delta′-NbN in P63/mmc, neutral Nb vacancy, 36-atom cell, N-rich / SevenNet-l3i5 (machine-learned potential) / E_f 0.32 eV
monoclinic GeSiN₂O in Cm, neutral Cuᵢ, 30-atom cell, from the pure elements / RPBE (remark: doubtful: it includes the strain energy of another functional's geometry) / E_f 2.74 eV
low cristobalite (silicon(IV) oxide), neutral V(O), 24-atom cell, Si-rich / SevenNet-0+D3(BJ) (machine-learned potential) / E_f 1.10 eV
B3 magnesium monoxide, neutral V(O), 32-atom cell, O-rich / rSCAN (remark: doubtful: it includes the strain energy of another functional's geometry) / E_f 6.84 eV
rhombohedral MnS (manganous sulfide) in R-3m, neutral Oᵢ, 28-atom cell, Mn-rich / DFT-PBEsol / E_f -0.87 eV
monoclinic Ag₆LiNa in C2/m, neutral V(Na), 32-atom cell, from the pure elements / PET-OMAD-S (machine-learned potential) / E_f 0.84 eV
rhombohedral Ti₂NiMnO₆ in R3, neutral Mn(Ni), 40-atom cell, from the pure elements / DFT (LDA) (remark: doubtful: it includes the strain energy of another functional's geometry) / E_f -1.67 eV
2H-molybdenum(IV) selenide in P6₃/mmc, neutral Seᵢ, 24-atom cell, Se-rich / MACE-MPA-0 (machine-learned potential) (remark: doubtful: it includes the strain energy of another functional's geometry) / E_f 3.76 eV